Simulation summary

MgZr5N6 (P-3m1) by r2SCAN+rVV10 => formation energy from the elements -1.90 eV per atom
Zn4TeSe3 (P-43m) by r2SCAN => formation energy from the elements -0.76 eV per atom
La3Sb2Te (Immm) by r2SCAN+rVV10 => formation energy from the elements -1.67 eV per atom
Sr3Hg2 (P4/mbm) by r2SCAN => formation energy from the elements -0.48 eV per atom